First-principles data

Task: estimate the DD-r²SCAN result for the nitrogen vacancy paired with nitrogen-site carbon (VN–CN) in wurtzite AlN (in its lowest form at each charge) (remark: not checked against measurements).
Answer: relaxation volume (charge +1, Fermi level at the valence band top) 6.2 Å³, relaxation volume (charge +1, Fermi level at the conduction band bottom) 13.2 Å³, slope of the formation energy with tensile biaxial strain in the (001) plane (charge +1, Fermi level at the valence band top) -105 meV/%, slope of the formation energy with tensile strain under uniaxial stress along [100] (charge +1, Fermi level at the valence band top, minimum over orientations) -42 meV/% and slope of the formation energy with tensile strain under uniaxial stress along [100] (charge +1, Fermi level at the valence band top, maximum over orientations) -28 meV/%